compound & symmetry & system & method & remark & work function [eV] \\
\hline
HfZrSe2Te2 & Pm & sheet, 2 layers & rVV10 & doubtful & 5.1 \\